r²SCAN+rVV10 gives the (20-1) surface of Zr<sub>5</sub>S<sub>2</sub> (C2/c, No. 15) a surface energy of 1.6 J/m2.
RPBE gives the (011) surface of In5Sn6 (C2/m) a surface energy of 0.2 J/m2.